Computed values

Calculations on mercury replacing aluminum in α-Al2O3 (R-3c) (charge +1, spin 1, about C3 symmetry, nucleus: O with 3 Al at 1.84 to 1.97 Å and 1 Hg at 2.06 Å, 2.06 Å from the atom with the most spin, mean of 3 alike) with HSE06 hybrid DFT yield a ¹⁷O A-tensor eigenvalue of smallest magnitude of 1.06 MHz, a ¹⁷O principal hyperfine coupling constant (middle by magnitude) of 1.18 MHz, a largest-magnitude principal value of the ¹⁷O hyperfine tensor of -57.6 MHz and a core correction A_1c to the ¹⁷O Fermi-contact hyperfine coupling of 16.1 MHz.